At the r2SCAN+rVV10 level, WF6 on the fluorinated (001) surface of monoclinic HfO2 carrying 7.6 bridging F atoms per nm² (coverage 0.95 × 10¹⁴ cm⁻², molecular state) (remark: one of several forms of this termination; the surface is metastable, as it has a lower form) shows a shortest bond from adsorbate F to surface Hf of 2.19 Å, a shortest bond from adsorbate W to surface O of 1.88 Å and a largest W-F bond length change upon adsorption of 0.287 Å.